{"formula": "tetragonal LaOF", "sg": "P4/nmm", "case": "neutral La interstitial, 24-atom cell", "xc": "PBE", "net spin magnetic moment per cell [Bohr magnetons]": 1, "highest spin moment of any atom [Bohr magnetons]": 0.510}
{"formula": "NbAl5", "sg": "P6322, no. 182", "case": "(10-10)-oriented surface, 8.7 Å thick film", "xc": "PBE", "electronic density of states near the Fermi level (within about 0.2 eV) [states/eV per atom]": 0.541}
{"formula": "ZnSnSb2", "case": "(110) film, about 9 Å thick, with P for the outermost Sb", "xc": "HSE06@PBE", "ionization energy [eV]": 5.15}
{"formula": "Hg3SeTe2", "sg": "P3m1, no. 156", "case": "neutral interstitial H atom, 24-atom host supercell, chemical potentials taken from the elemental phases", "xc": "LDA", "remark": "doubtful: it includes the strain energy of another functional's geometry", "formation energy [eV]": 0.58}
{"formula": "GeSiO4", "sg": "I41md, no. 109", "case": "(110)-oriented surface, 6.5 Å thick film", "xc": "rigid-ion Morse (force field)", "surface energy γ [J/m²]": 1.87}
{"formula": "BiSbTe3", "sg": "R3m, no. 160", "case": "2D slab, 3-layer-thick film", "xc": "PBE+D3", "E_vac − E_CBM [eV]": 4.41}
{"formula": "InGa2SbBi2", "sg": "P3m1, no. 156", "case": "substitutional Ge on the Ga site (next to 4 Bi), 1 out of 8", "xc": "r²SCAN", "unit cell dimension a [Å]": 4.562, "unit cell dimension c [Å]": 11.14, "average distance from the impurity site to the 4 nearest atoms [Å]": 2.811, "change in average atomic volume [%]": 0.970}
{"formula": "Cu2ZnSnS2Se2", "sg": "Fmm2, no. 42", "case": "neutral S vacancy, 32-atom host supercell, chemical potentials taken from the elemental phases", "xc": "PBEsol", "formation energy [eV]": 2.00}